First-principles data

At the r2SCAN level, PbSn3O8 in P2/m (face: (1 0 0)) shows an area fraction of {100} facets in the Wulff shape of 14 %.